Computed values

## Li5BaYCdBiSb3 (space group P3m1, no. 156)
DFT-r2SCAN results
calculated density: 5.28 g cm⁻³
E_hull (compound itself excluded from the hull): 26 meV/atom
E_coh per atom: 2.94 eV atom⁻¹

## MgCdSb4 (space group F222)
r²SCAN+rVV10 results
calculated density: 5.54 g cm⁻³
E_coh per atom: 2.52 eV atom⁻¹

## Zr7TaN8 (space group P63/mmc, no. 194)
DFT-r2SCAN results
calculated density: 8.15 g cm⁻³
E_hull (compound itself excluded from the hull): 38 meV/atom
E_coh per atom: 7.22 eV atom⁻¹
total density of states (TDOS) at EF: 0.28 per eV per atom

## W4FeB4 (space group C2/m, no. 12)
DFT-PBEsol results
calculated density: 15.12 g cm⁻³
E_hull (compound itself excluded from the hull): 1 meV/atom
total density of states (TDOS) at EF: 0.54 per eV per atom

## Ga2Al4S9 (space group Cmc21, no. 36)
DFT-r2SCAN results
calculated density: 2.10 g cm⁻³
E_hull (compound itself excluded from the hull): 20 meV/atom
E_coh per atom: 4.19 eV atom⁻¹

## double perovskite Ca2FeWO6 (space group P21/c, no. 14)
r²SCAN+U results
calculated density: 5.85 g cm⁻³
E_hull (compound itself excluded from the hull): -13 meV/atom

## SrCaV2O6 (space group Pmn21)
DFT-r2SCAN results
calculated density: 4.90 g cm⁻³
E_hull (compound itself excluded from the hull): 18 meV/atom
E_coh per atom: 6.04 eV atom⁻¹
total density of states (TDOS) at EF: 0.28 per eV per atom

## KNbSe2 (space group Cm, no. 8)
r²SCAN+rVV10 results
calculated density: 5.10 g cm⁻³
E_hull (compound itself excluded from the hull): 33 meV/atom
E_coh per atom: 4.45 eV atom⁻¹

## ordered Hf0.5Ti0.5O (space group Imm2, no. 44)
r²SCAN+U results
calculated density: 9.85 g cm⁻³
E_hull (compound itself excluded from the hull): 422 meV/atom

## Cu4Co3GaO8 (space group R-3m, no. 166)
r²SCAN+U results
calculated density: 6.45 g cm⁻³
E_hull (compound itself excluded from the hull): 5 meV/atom

## Ti2Co2SnSe (space group P-4m2, no. 115)
DFT-r2SCAN results
calculated density: 7.25 g cm⁻³
E_hull (compound itself excluded from the hull): 114 meV/atom
E_coh per atom: 4.66 eV atom⁻¹

## TlRhSe2 (space group R-3m)
DFT-r2SCAN results
calculated density: 8.46 g cm⁻³
E_hull (compound itself excluded from the hull): 36 meV/atom
E_coh per atom: 3.61 eV atom⁻¹
total density of states (TDOS) at EF: 0.29 per eV per atom

## rock-salt ZrN (space group Fm-3m)
DFT-r2SCAN results
calculated density: 7.25 g cm⁻³
E_hull (compound itself excluded from the hull): 15 meV/atom
total density of states (TDOS) at EF: 0.32 per eV per atom
experiment: density 7.4 g/cm³

## TiRu3O8 (space group P21/c, no. 14)
DFT-r2SCAN results
calculated density: 6.28 g cm⁻³
E_hull (compound itself excluded from the hull): 35 meV/atom
E_coh per atom: 5.55 eV atom⁻¹

## AgInS2 (space group Pna21)
DFT-r2SCAN results
calculated density: 4.83 g cm⁻³
E_hull (compound itself excluded from the hull): -31 meV/atom
E_coh per atom: 3.37 eV atom⁻¹
experiment: AgInS2 (chalcopyrite, I-42d): density 5 g/cm³ (X-ray)

## Au3In2Ga (space group Cmcm, no. 63)
DFT-r2SCAN results
calculated density: 11.83 g cm⁻³
E_hull (compound itself excluded from the hull): 9 meV/atom
E_coh per atom: 3.23 eV atom⁻¹
total density of states (TDOS) at EF: 0.33 per eV per atom

## ZrNb2Sn (space group P42/mmc, no. 131)
DFT-r2SCAN results
calculated density: 8.32 g cm⁻³
E_hull (compound itself excluded from the hull): 121 meV/atom
E_coh per atom: 5.65 eV atom⁻¹
total density of states (TDOS) at EF: 1.40 per eV per atom

## ruthenium diboride (space group R-3m, no. 166)
optB86b-vdW results
calculated density: 7.60 g cm⁻³
total density of states (TDOS) at EF: 0.537 per eV per atom
experiment: RuB2 (Pmmn): density 7.567 g/cm³ (X-ray)

## Rb2Ba3Ta2W2O15 (space group P-3m1, no. 164)
DFT-r2SCAN results
calculated density: 7.74 g cm⁻³
E_coh per atom: 6.30 eV atom⁻¹

## Ca3AgHClF3 (space group Imm2)
DFT-r2SCAN results
calculated density: 3.37 g cm⁻³
E_hull (compound itself excluded from the hull): 121 meV/atom
E_coh per atom: 4.34 eV atom⁻¹

## GeSiB23As23 (space group P3m1, no. 156)
r²SCAN+rVV10 results
calculated density: 5.16 g cm⁻³
E_hull (compound itself excluded from the hull): 49 meV/atom
E_coh per atom: 4.75 eV atom⁻¹

## Ba10ThTe24 (space group P422, no. 89)
r²SCAN+rVV10 results
calculated density: 5.76 g cm⁻³
E_hull (compound itself excluded from the hull): 20 meV/atom
E_coh per atom: 3.88 eV atom⁻¹

## La2Ti2O7 (space group P21)
DFT-r2SCAN results
calculated density: 5.76 g cm⁻³
E_hull (compound itself excluded from the hull): -27 meV/atom
E_coh per atom: 7.01 eV atom⁻¹
experiment: density 5.6 g/cm³

## Ag2GaBSe4 (space group I-4, no. 82)
DFT-r2SCAN results
calculated density: 5.79 g cm⁻³
E_hull (compound itself excluded from the hull): 29 meV/atom
E_coh per atom: 3.44 eV atom⁻¹